DFT results

CdHg3Ge2Te8 (C2)
functional: r2SCAN+rVV10
remark: doubtful: it includes the strain energy of another functional's geometry
formation energy per atom: -0.14 eV atom⁻¹